[PBEsol on HSE06 geometries] h-BN, O_N–Si_B pair, at the measured lattice, charge -1, spin 1/2, about C1 symmetry, nucleus: B with 3 N at 1.43 to 1.46 Å, 2.69 Å from the atom with the most spin (remark: this charge is never the stable one): isotropic hyperfine parameter a for ¹¹B = 11.7 MHz, ¹¹B anisotropic hyperfine constant b (A∥ = a + 2b) = 0.92 MHz, boron-11 quadrupole coupling constant (QCC) = 3.43 MHz, local spin population from Voronoi analysis = 0.008 electrons